r2SCAN+rVV10 predicts that Al5In (P4/mmm) has a DOS near EF (about ±0.2 eV) of 0.402 states/eV per atom.

r2SCAN+D3(BJ)-ATM predicts that a sheet of Mo3VSe7Te (Cm) (1 layer) has a DOS near EF (about ±0.2 eV) of 0.487 states/eV per atom.

DFT (PBEsol) gives the (11-20) facet of Co3Fe (R-3m) (film 7.4 angstroms in thickness) (remark: doubtful) a DOS near EF (about ±0.2 eV) of 1.159 states/eV per atom and a spin polarisation of the electronic states near the Fermi level of -67.11 %.

HSE06 hybrid DFT predicts that the (001) surface of Pd2Au8Ag (C2/m) (12.3 Å film) has a DOS near EF (about ±0.2 eV) of 0.256 states/eV per atom.

rMS-RPBEl predicts that Ag3Ti2 (P4/nmm) has a DOS near EF (about ±0.2 eV) of 0.450 states/eV per atom, a spin polarisation of the electronic states near the Fermi level of 7.97 % and a largest atomic spin magnetic moment of 0.567 μB.

BEEF-vdW gives the (100) surface of Ba2Ag3Se2S2 (I4/mmm) (9.5 Å film) a DOS near EF (about ±0.2 eV) of 0.281 states/eV per atom.

DFT (PBEsol) predicts that the (11-20) surface of Hf2N (P-3m1) (14.4 Å film) has a DOS near EF (about ±0.2 eV) of 0.723 states/eV per atom.

N12 gives ZnV4C2S (P-6m2) a DOS near EF (about ±0.2 eV) of 0.714 states/eV per atom.

DFT (PBEsol) gives CoIr (R-3m) a DOS near EF (about ±0.2 eV) of 1.138 states/eV per atom, a mean magnitude of the group velocity on the Fermi surface of 3.921 10⁵ m/s, a spin polarisation of the electronic states near the Fermi level of -22.86 % and a largest atomic spin magnetic moment of 1.637 μB.

rMS-RPBEl gives CrV2B6 (P6/mmm) a DOS near EF (about ±0.2 eV) of 0.405 states/eV per atom, a spin polarisation of the electronic states near the Fermi level of 1.47 % and a largest atomic spin magnetic moment of 1.526 μB.

HSE06 hybrid DFT predicts that AuAsTe (C2/m) has a DOS near EF (about ±0.2 eV) of 0.181 states/eV per atom.

HSE06 hybrid DFT predicts that the (100) facet of NiPtRhW (I-4m2) (film 7.6 angstroms in thickness) has a DOS near EF (about ±0.2 eV) of 0.676 states/eV per atom.

DFT (PBEsol) gives NiIr (I4_1/amd) a DOS near EF (about ±0.2 eV) of 1.091 states/eV per atom, a mean magnitude of the group velocity on the Fermi surface of 3.473 10⁵ m/s, a shear modulus (VRH average) of 147.5 GPa, a Young's modulus (Voigt–Reuss–Hill average) of 383.0 GPa, an elastic stiffness c11 of 432.8 GPa and an elastic stiffness c12 of 261.1 GPa.

r2SCAN meta-GGA predicts that a (110) film of Cr4Al (about 9 Å thick ({310} on the underlying cubic axes)) has a DOS near EF (about ±0.2 eV) of 0.641 states/eV per atom.

HSE06 hybrid DFT gives the (110) facet of ZnAuPd2 (Fm-3m) (film 6.6 angstroms in thickness) a DOS near EF (about ±0.2 eV) of 0.205 states/eV per atom.

rev-vdW-DF2 gives the (110) surface of LaPt (Fm-3m) (4.2 Å film) a DOS near EF (about ±0.2 eV) of 0.914 states/eV per atom.

r2SCAN meta-GGA predicts that the (110) facet of Au4ZrSc5 (P4/mmm) (film 9.3 angstroms in thickness) has a DOS near EF (about ±0.2 eV) of 0.907 states/eV per atom.

r2SCAN meta-GGA gives the (001) facet of SnRu5Sc6 (Immm) (film 6.8 angstroms in thickness) a DOS near EF (about ±0.2 eV) of 1.027 states/eV per atom.

DFT (PBEsol) gives the (010) surface of Sc6Se5S (C2/m) (11.4 Å film) a DOS near EF (about ±0.2 eV) of 0.378 states/eV per atom.

r2SCAN meta-GGA predicts that the (101) facet of AlPd4Sc5 (P4/mmm) (film 9.7 angstroms in thickness) has a DOS near EF (about ±0.2 eV) of 0.727 states/eV per atom.

LDA (VWN) predicts that the (110) facet of full-Heusler GaNi2Zr (film 10.7 angstroms in thickness) has a DOS near EF (about ±0.2 eV) of 0.657 states/eV per atom.

HSE06 hybrid DFT predicts that a slab cut parallel to the (100) plane of Ag6Pt5 (≈9-Å-thick layer, film plane {211} in the underlying cubic frame, outermost Pt exchanged for Ni) has a DOS near EF (about ±0.2 eV) of 0.285 states/eV per atom, a spin polarisation of the electronic states near the Fermi level of 0.10 % and a largest atomic spin magnetic moment of 1.020 μB.

HSE12s predicts that the (10-10) facet of AlAu5 (P-62m) (film 4.3 angstroms in thickness) (remark: doubtful) has a DOS near EF (about ±0.2 eV) of 0.258 states/eV per atom.

HSEsol+SOC predicts that the (110) facet of GaRuMg (I4mm) (film 6.7 angstroms in thickness) has a DOS near EF (about ±0.2 eV) of 0.388 states/eV per atom.